Simulation summary

Calculations on P substituting for W in free-standing monolayer 2H-WS2 with HSE06 (remark: a lower bound, as the guest's own compounds aren't counted; not checked against measurements) yield a neutral formation energy, W-rich, with P from black P of 5.68 eV and a neutral formation energy, S-rich, with P from black P of 2.94 eV.
With r2SCAN+rVV10, we obtain for Mg substituting for Se in free-standing monolayer 2H-WSe2 (remark: a lower bound, as the guest's own compounds aren't counted; not checked against measurements) a defect formation energy in the neutral charge state, W-rich limit, hcp Mg reference of 2.41 eV and a defect formation energy in the neutral charge state, Se-rich limit, hcp Mg reference of 3.22 eV.